DFT results

ZrRhIn (space group Pnma) / r2SCAN / zirconium electric field gradient (V<sub>zz</sub>): 4.23 ×10²¹ V/m² / η<sub>Q</sub>(Zr): 0.07 / Zr NQCC (absolute value): 18.0 MHz / highest nuclear quadrupole resonance frequency of zirconium: 5.39 MHz / rhodium electric field gradient (V<sub>zz</sub>): 12.4 ×10²¹ V/m² / η<sub>Q</sub>(Rh): 0.36